First-principles data

Within r2SCAN meta-GGA, Rh2Ir2Cu in P-3m1 is found to have a shear modulus of 130 GPa and a Young's modulus of 339 GPa.
Within r2SCAN meta-GGA, orthorhombic CaSc2S4 in Pnma is found to have a shear modulus of 41 GPa and a Young's modulus of 104 GPa.
orthorhombic V2Tc in Cmmm was studied in r2SCAN meta-GGA, where its shear modulus equals 97 GPa and its Young's modulus equals 257 GPa.
tetragonal Cd4PoTe3 in I-42m was studied in r2SCAN+rVV10, where its shear modulus equals 13 GPa and its Young's modulus equals 35 GPa.
Within r2SCAN+rVV10, CsBi2CuSe4 in Cmc21 is found to have a shear modulus of 16 GPa and a Young's modulus of 42 GPa.
hexagonal MgMoN2 in P-6m2 was studied in r2SCAN meta-GGA, where its shear modulus equals 197 GPa and its Young's modulus equals 473 GPa.
Within r2SCAN meta-GGA, tetragonal Zr5Ge3O16 in I-4 is found to have a shear modulus of 79 GPa and a Young's modulus of 211 GPa.
Within r2SCAN meta-GGA, trigonal Ba6PbCo2W3O18 in P-3m1 is found to have a shear modulus of 48 GPa and a Young's modulus of 128 GPa.
Within r2SCAN meta-GGA, monoclinic CaHf4N6 in P2/m is found to have a shear modulus of 94 GPa and a Young's modulus of 236 GPa.
Within r2SCAN meta-GGA, trigonal SrHfTeO6 in P312 is found to have a shear modulus of 46 GPa and a Young's modulus of 119 GPa.
Within r2SCAN meta-GGA, orthorhombic KSc3O5 in Pnma is found to have a shear modulus of 54 GPa and a Young's modulus of 134 GPa.
Within GGA-PBEsol, tetragonal CsIr4Ga4 in P4/mmm is found to have a shear modulus of 43 GPa and a Young's modulus of 101 GPa.
Within r2SCAN+U+rVV10, triclinic Ba16SrV7I48 in P-1 is found to have a shear modulus of 9 GPa and a Young's modulus of 24 GPa.
orthorhombic KAg2Au3 in Cmmm was studied in DFT-LDA, where its shear modulus equals 37 GPa and its Young's modulus equals 98 GPa.
monoclinic FePd6 in C2/m was studied in r2SCAN meta-GGA, where its shear modulus equals 61 GPa and its Young's modulus equals 165 GPa.
Within r2SCAN+rVV10, cubic Fe2VGa in Fm-3m is found to have a shear modulus of 100 GPa and a Young's modulus of 250 GPa.
Within r2SCAN+D4, triclinic NbSb2O5Cl in P-1 is found to have a shear modulus of 34 GPa and a Young's modulus of 80 GPa.
NiAs-type NiBi in P63/mmc was studied in r2SCAN meta-GGA, where its shear modulus equals 42 GPa and its Young's modulus equals 110 GPa.
Within GGA-PBEsol, orthorhombic Ni3Ge2 in Pmma is found to have a shear modulus of 84 GPa and a Young's modulus of 217 GPa.
Within r2SCAN meta-GGA, trigonal PdCu2Al3 in P-3m1 is found to have a shear modulus of 52 GPa and a Young's modulus of 140 GPa.
LaRuSi in P4/nmm was studied in r2SCAN meta-GGA, where its shear modulus equals 41 GPa and its Young's modulus equals 103 GPa.
cubic La2Al2O in Fd-3m was studied in r2SCAN meta-GGA, where its shear modulus equals 43 GPa and its Young's modulus equals 110 GPa.
Within r2SCAN+U, orthorhombic Ba7CuFe8As16O44 in Amm2 is found to have a shear modulus of 34 GPa and a Young's modulus of 86 GPa.
CaY3CuAu3Si4 in C2/m was studied in r2SCAN meta-GGA, where its shear modulus equals 50 GPa and its Young's modulus equals 129 GPa.